Computed values

At the r2SCAN level, amorphous Y2O3 on GaN (remark: a learned potential made the glass) shows an insulator density of 5.00 g/cm^3 and an ε_inf (insulator) of 3.81. According to HSE06 + spin-orbit coupling, the GaN/AlN heterojunction, pseudomorphic on Al0.5Ga0.5N(10−10) has a conduction-band edge of AlN above that of GaN of 1.19 eV, a theoretical bandgap of GaN of 3.38 eV and a theoretical bandgap of AlN of 5.47 eV. In the lab, the interface of AlN with GaN shows a conduction band offset of 2 eV (AlN's edge is the higher). At the r²SCAN+rVV10 level, a film of AuZn(100) on AlN(10-10), coincidence cell 2 shows a minimum interfacial distance of 1.97 angstrom and an interface dipole barrier of -0.0967 eV. According to r²SCAN+U, 2H-GaCuO2 in P6_3/mmc has a net magnetization of 0.0 μB per atom. According to HSE06 + spin-orbit coupling, the Al0.625Ga0.375N/GaN heterojunction, pseudomorphic on Al0.3125Ga0.6875N(10−10) (remark: this method failed a lab check: barrier for holes) has a valence-band edge of Al0.625Ga0.375N above that of GaN of -0.537 eV. At the r²SCAN+rVV10 level, a film of InP(110) on SnSe(010) (Cmcm), coincidence cell 2 shows an interfacial work of separation of 0.438 J m⁻², a minimum interfacial distance of 2.87 angstrom and an interface dipole barrier of 0.451 eV. At the r²SCAN+rVV10 level, a film of SrTe(100) on GeAsSe(001) shows an interfacial work of separation of 0.283 J m⁻², a minimum interfacial distance of 3.55 angstrom and an interface dipole barrier of -0.176 eV. At the LDA level, Be2RuNi2Tm in Cmmm (remark: 4f moments left out) shows a net magnetization of 0.0 μB per atom.